{"compound": "BaN10Si7", "space_group": "Pc", "system": "barium vacancy", "method": "r2SCAN with HSE06 band edges", "remark": "further charges may be stable", "ZPL energy for electron capture by the -1 charge state [eV]": 3.68, "relaxation energy E_rel (electron capture, initial charge -1) [eV]": 0.86, "mean phonon energy of the q → q − 1 electron-capture transition with q = -1 [meV]": 90, "classical barrier for nonradiative electron capture in the -1 charge state [eV]": 2.29, "free-to-bound emission peak (radiative electron capture, initial q = -1) [eV]": 2.81, "full width at half maximum of the emission band at room temperature for electron capture at charge -1 [eV]": 0.68}
{"compound": "beta-Ga2Se3", "space_group": "Cc", "system": "iron incorporated on the gallium sublattice, crystallographic site 4a located at 0.03, 0.25, 0.5", "method": "HSE", "ε(0/1-) − Ev [eV]": 0.75, "Ec − ε(0/1-) [eV]": 1.36}
{"compound": "C12H8N2O6U", "space_group": "Cc", "system": "(010) surface, ending in half a plane of O over H (out of C2OH), half a plane of C, H, C2O (out of C2OH), half a plane of O and C, from the bulk band edges", "method": "HSE", "electron affinity χ [eV]": 4.06}
{"compound": "monoclinic HfO2", "space_group": "P21/c", "system": "La on Hf's site next to La on Hf's site", "method": "HSE", "remark": "the host may rearrange around La_Hf–La_Hf(0)", "ε(0/2-) − Ev [eV]": 1.19, "Ec − ε(0/2-) [eV]": 4.50}
{"compound": "Nb2CS MAX phase", "space_group": "P63/mmc", "system": "dilute Cu solute", "method": "r²SCAN", "remark": "it replaces S", "enthalpy of solution at saturation [eV]": 0.32, "relaxation volume ΔV_rel [Å³ per solute atom]": -2.4}
{"compound": "SrBr2", "space_group": "Pnma", "system": "(100) surface, ending in Br over Br and Sr", "method": "r2SCAN+rVV10", "scalar surface stress ½ Tr f (positive if tensile) [N/m]": 0.3}
{"compound": "molybdenum nitride (Mo2N)", "space_group": "Pmmn", "system": "(001) face, N termination above Mo", "method": "r²SCAN", "electron work function [eV]": 4.23, "experiment": "Mo2N (phase not stated): work function = 5.33 eV"}
{"compound": "DySBr", "space_group": "Pmmn", "system": "(001) surface, ending in Br over Dy, from the bulk band edges", "method": "HSE", "remark": "4f levels left out", "electron affinity χ [eV]": 3.77}
{"compound": "chalcopyrite BCuSe2", "system": "magnesium incorporated on the copper sublattice", "method": "r2SCAN with HSE06 band edges", "number of unpaired electrons in the +1 charge state": 0.00, "number of unpaired electrons in the 0 charge state": 1}
{"compound": "Ca2SiS4", "space_group": "Pnma", "system": "Si on S's site, site 8d at 0.17 0.54 0.27", "method": "r2SCAN with HSE06 band edges", "remark": "further charges may be stable", "ε(0/1-) − Ev [eV]": 2.94, "Ec − ε(0/1-) [eV]": 1.31, "ε(1-/2-) − Ev [eV]": 3.68, "Ec − ε(1-/2-) [eV]": 0.57}
{"compound": "Ce5Tl3", "space_group": "I4/mcm", "system": "(110) surface, ending in half a plane of Tl over 2 Ce", "method": "r²SCAN", "outward displacement of the outermost Tl atoms relative to the slab centre [Å]": -0.81}
{"compound": "barium samarium platinum oxide (BaSm2PtO5)", "space_group": "P4/mbm", "system": "(101) face, Sm termination above 2 O", "method": "r²SCAN", "outward displacement of the outermost Sm atoms relative to the slab centre [Å]": -0.27}
{"compound": "CdK2O6Se2", "space_group": "R-3m", "system": "chlorine incorporated on the oxygen sublattice, in the growth environment that most promotes this defect", "method": "r2SCAN with HSE06 band edges", "E_form at the VBM (q = +1) [eV]": -0.16, "E_form at the VBM (q = 0) [eV]": 2.29, "E_form at the VBM (q = -1) [eV]": 5.75}
{"compound": "ScRh4In3", "space_group": "I4/mmm", "system": "(101) surface, ending in half a plane of In over Rh, In, Rh and Sc", "method": "r²SCAN", "specific surface energy [J/m2]": 1.73}
{"compound": "copper indium oxide (Cu2InO4)", "space_group": "I41/a", "system": "(101) face, O termination above InO", "method": "r²SCAN", "electron work function [eV]": 5.54}
{"compound": "Sc-Ga compound Sc5Ga3", "space_group": "C2/m", "system": "(010) face, Sc2Ga2 termination above 2 Sc and, on the other side, 2 Sc termination above Sc", "method": "r²SCAN", "γ_avg [J/m2]": 1.38, "mean direction-averaged surface stress (tensile positive) [N/m]": 0.7}
{"compound": "Sb2AsSe", "space_group": "Cm", "method": "r2SCAN+rVV10", "exfoliation energy [meV/Å^2]": 41.5, "energy of exfoliation [meV/atom]": 181, "monolayer DOS at EF [per eV per atom]": 0.41, "vacuum level difference between the two sides of the monolayer [eV]": 0.14, "layer thickness between outermost atomic planes [Å]": 2.74}
{"compound": "Si", "system": "substitutional phosphorus next to interstitial silicon", "method": "HSE", "remark": "P_Si–Si_i(0) has rearranged away from the named sites; P_Si–Si_i(-1) has rearranged away from the named sites", "ε(0/1-) − Ev [eV]": 0.72, "Ec − ε(0/1-) [eV]": 0.43}
{"compound": "BHf3N3Zr(100) surface", "space_group": "Pm-3m", "system": "HfZrN2 termination above Hf2BN", "method": "r²SCAN", "electron work function [eV]": 2.25}
{"compound": "ordered W0.875Mo0.125(211) surface", "space_group": "Im-3m", "system": "W3Mo termination above 4 W and, on the other side, 4 W termination above W3Mo", "method": "r²SCAN", "γ_avg [J/m2]": 3.65, "mean direction-averaged surface stress (tensile positive) [N/m]": 2.9}
{"compound": "N3O9Tm", "space_group": "P21/c", "method": "r2SCAN+rVV10", "centre-to-centre layer separation in the crystal [Å]": 10.81, "d_min (interlayer, atom to atom) [Å]": 2.87}
{"compound": "Si0.067Mo0.933Te2", "space_group": "P63/mmc", "system": "substitutionally disordered alloy", "method": "r2SCAN+rVV10", "heat of formation [eV per atom]": -0.24}
{"compound": "CaSeSrTe", "space_group": "R3m", "system": "hydrogen at an interstitial site", "method": "HSE", "ε(1+/1-) − Ev [eV]": 1.09, "Ec − ε(1+/1-) [eV]": 1.32}
{"compound": "potassium scandium oxide (KScO2)", "space_group": "R-3m", "system": "carbon incorporated on the oxygen sublattice", "method": "r2SCAN with HSE06 band edges", "remark": "further charges may be stable", "number of unpaired electrons in the +4 charge state": 0.00, "number of unpaired electrons in the 0 charge state": 2, "number of unpaired electrons in the -1 charge state": 1, "number of unpaired electrons in the -2 charge state": 0.00}